Computed values

[harmonic transition-state theory on RPBE//rev-vdW-DF2] the reaction Rh(C2H5)Cl2* → RhCl2* + C2H5* on Rh(111): log10 k_fwd (s⁻¹) at 200 °C = 4.7, log10 k_fwd (s⁻¹) at 300 °C = 6.0, log10 k_fwd (s⁻¹) at 400 °C = 6.9, log10 of the reverse rate constant in s⁻¹ at 300 °C, per site at unit coverages = 5.4
[harmonic transition-state theory on optB88-vdW//rev-vdW-DF2] reaction cyclo[CH2CH2CH2CH2CH2]* → cyclo[CH2CH2CH2CH2CH]* + H* on Mo/N-terminated β-Mo2N(001) (remark: the same calculation in rev-vdW-DF2 missed its lab check on barriers): log10 k_fwd (s⁻¹) at 200 °C = 5.7, log10 k_fwd (s⁻¹) at 300 °C = 6.9, log10 k_fwd (s⁻¹) at 400 °C = 7.8, log10 of the reverse rate constant in s⁻¹ at 300 °C, per site at unit coverages = 5.5, log10 of the fraction of gas-phase collisions with the surface that lead to reaction at 300 °C = -2.9
[harmonic transition-state theory on r2SCAN+rVV10//rev-vdW-DF2] the reaction CCHCHCO* → CCCHCO* + H* on Mo(110) (remark: the same calculation in rev-vdW-DF2 missed its lab check on barriers): log10 k_fwd (s⁻¹) at 200 °C = 3.1, log10 k_fwd (s⁻¹) at 300 °C = 4.9, log10 k_fwd (s⁻¹) at 400 °C = 6.2, log10 of the reverse rate constant in s⁻¹ at 300 °C, per site at unit coverages = 3.5
[harmonic transition-state theory on optB88-vdW//rev-vdW-DF2] reaction cyclo[C(CC)CCHCHCH]* → cyclo[CCCHCHCH]* + C2* on Al/Ir-terminated IrAl(110) (remark: the same calculation in rev-vdW-DF2 missed its lab check on barriers; a much lower path may exist): log10 k_fwd (s⁻¹) at 200 °C = -3.6, log10 k_fwd (s⁻¹) at 300 °C = -0.6, log10 k_fwd (s⁻¹) at 400 °C = 1.4, log10 of the reverse rate constant in s⁻¹ at 300 °C, per site at unit coverages = 0.7
[harmonic transition-state theory on rev-vdW-DF2] reaction TiBr4* + SiCl3* → TiBr3* + SiBrCl3* on Si-terminated TiSi(210) (axes b < c < a) (remark: this method missed its lab check on barriers; close to its periodic image, so may depend on the cell's size; a lower path, on which other bonds change too, may exist; the barrier may be too low, as DFT didn't follow the whole path): base-10 logarithm of the per-site forward rate constant in s⁻¹ at 200 °C and unit coverages = -7.0, base-10 logarithm of the per-site forward rate constant in s⁻¹ at 300 °C and unit coverages = -3.7, base-10 logarithm of the per-site forward rate constant in s⁻¹ at 400 °C and unit coverages = -1.4, log10 of the reverse rate constant in s⁻¹ at 300 °C, per site at unit coverages = 9.3
[harmonic transition-state theory on optB88-vdW//rev-vdW-DF2] the reaction SiBrCl2* → SiCl2* + Br* on Si-terminated Mo3Si(110) (remark: the same calculation in rev-vdW-DF2 missed its lab check on barriers): log10 k_fwd (s⁻¹) at 200 °C = 10.3, log10 k_fwd (s⁻¹) at 300 °C = 10.7, log10 k_fwd (s⁻¹) at 400 °C = 11.0, log10 of the reverse rate constant in s⁻¹ at 300 °C, per site at unit coverages = 11.2
[harmonic transition-state theory on optB88-vdW//rev-vdW-DF2] W(CH₂)* ⟶ W* + CH₂* dissociation on the Si-terminated (112) facet of WSi₂ (tetragonal phase) (remark: the same calculation in rev-vdW-DF2 missed its lab check on barriers): log10 k_fwd (s⁻¹) at 200 °C = -1.2, log10 k_fwd (s⁻¹) at 300 °C = 1.3, log10 k_fwd (s⁻¹) at 400 °C = 3.0
[harmonic transition-state theory on r2SCAN+rVV10//rev-vdW-DF2] reaction Ru(CH3)Cp(CO)2* → Ru(CH3)Cp(CO)* + CO* on Ru(0001) (remark: the same calculation in rev-vdW-DF2 missed its lab check on barriers; the saddle has no imaginary mode on a rigid slab; it probably has a faster way to split): log10 k_fwd (s⁻¹) at 200 °C = 10.7, log10 k_fwd (s⁻¹) at 300 °C = 11.1, log10 k_fwd (s⁻¹) at 400 °C = 11.4, log10 of the reverse rate constant in s⁻¹ at 300 °C, per site at unit coverages = 4.9, log10 of the fraction of gas-phase collisions with the surface that lead to reaction at 300 °C = 0.0
[harmonic transition-state theory on r2SCAN+rVV10//rev-vdW-DF2] the reaction TaCp(CO)3* → Ta(CO)3* + (Cp)* on Al-terminated Al3Ta(110) (remark: the same calculation in rev-vdW-DF2 missed its lab check on barriers; the path may rise further; only an estimate, as no saddle converged): log10 k_fwd (s⁻¹) at 200 °C = -4.2, log10 k_fwd (s⁻¹) at 300 °C = -1.2, log10 k_fwd (s⁻¹) at 400 °C = 1.0, log10 of the reverse rate constant in s⁻¹ at 300 °C, per site at unit coverages = -0.4
[harmonic transition-state theory on rev-vdW-DF2] AlBrCl₂(a) → AlBrCl(a) + Cl(a) on Al₃Sc(111)-Al/Sc (remark: this method missed its lab check on barriers): log10 k_fwd (s⁻¹) at 200 °C = 10.6, log10 k_fwd (s⁻¹) at 300 °C = 11.0, log10 k_fwd (s⁻¹) at 400 °C = 11.2, log10 of the reverse rate constant in s⁻¹ at 300 °C, per site at unit coverages = 9.8, log10 of the fraction of gas-phase collisions with the surface that lead to reaction at 300 °C = 0.0
[harmonic transition-state theory on rev-vdW-DF2] the reaction CH2C(CH)OH* → CH2C(CH)O* + H* on Ni(111) (remark: this method missed its lab check on barriers): log10 k_fwd (s⁻¹) at 200 °C = 4.4, log10 k_fwd (s⁻¹) at 300 °C = 5.9, log10 k_fwd (s⁻¹) at 400 °C = 7.0, log10 of the reverse rate constant in s⁻¹ at 300 °C, per site at unit coverages = 6.3
[harmonic transition-state theory on optB88-vdW//rev-vdW-DF2] reaction CH₂NCH₂* + O* → CH₂NCH* + OH* on the Cu(111) surface (remark: the same calculation in rev-vdW-DF2 missed its lab check on barriers): base-10 logarithm of the per-site forward rate constant in s⁻¹ at 200 °C and unit coverages = 3.3, base-10 logarithm of the per-site forward rate constant in s⁻¹ at 300 °C and unit coverages = 5.0, base-10 logarithm of the per-site forward rate constant in s⁻¹ at 400 °C and unit coverages = 6.2, log10 of the reverse rate constant in s⁻¹ at 300 °C, per site at unit coverages = 5.1
[harmonic transition-state theory on RPBE//rev-vdW-DF2] the reaction IrCl(CO)* → Ir(CO)* + Cl* on Ir(111): log10 k_fwd (s⁻¹) at 200 °C = 6.5, log10 k_fwd (s⁻¹) at 300 °C = 7.7, log10 k_fwd (s⁻¹) at 400 °C = 8.6, log10 of the reverse rate constant in s⁻¹ at 300 °C, per site at unit coverages = 10.7
[harmonic transition-state theory on rev-vdW-DF2] reaction NH* + O* → OH* + N* on Si-terminated Mo₅Si₃(110) (remark: this method missed its lab check on barriers): base-10 logarithm of the per-site forward rate constant in s⁻¹ at 200 °C and unit coverages = -6.1, base-10 logarithm of the per-site forward rate constant in s⁻¹ at 300 °C and unit coverages = -2.7, base-10 logarithm of the per-site forward rate constant in s⁻¹ at 400 °C and unit coverages = -0.3, log10 of the reverse rate constant in s⁻¹ at 300 °C, per site at unit coverages = 5.3
[harmonic transition-state theory on optB88-vdW//rev-vdW-DF2] breakup of surface-bound HCN into surface-bound CH and N fragments on (100)-oriented, N/Ti-terminated TiN (remark: the same calculation in rev-vdW-DF2 missed its lab check on barriers): log10 k_fwd (s⁻¹) at 200 °C = -15.5, log10 k_fwd (s⁻¹) at 300 °C = -10.6, log10 k_fwd (s⁻¹) at 400 °C = -7.2, log10 of the reverse rate constant in s⁻¹ at 300 °C, per site at unit coverages = 5.9, log10 of the fraction of gas-phase collisions with the surface that lead to reaction at 300 °C = -21.1
[harmonic transition-state theory on rev-vdW-DF2] surface step Al(Me-amd)Cl₂* → AlCl₂* + Me-amd* on the Al/Ni-terminated NiAl(110) surface, Me-amd: N,N'-dimethylacetamidinate (remark: this method missed its lab check on barriers): log10 k_fwd (s⁻¹) at 200 °C = 8.2, log10 k_fwd (s⁻¹) at 300 °C = 8.9, log10 k_fwd (s⁻¹) at 400 °C = 9.4, log10 of the reverse rate constant in s⁻¹ at 300 °C, per site at unit coverages = 11.5, log10 of the fraction of gas-phase collisions with the surface that lead to reaction at 300 °C = 0.0